DFT results

Within mBEEF, neutral Ti$_\text{Ag}$ in Ag$_{2}$Ti$_{3}$ (space group I4/mmm, no. 139) (25-atom cell) is found to have an average DOS within approximately ±0.4 eV of the Fermi level of 1.147 states/eV per atom.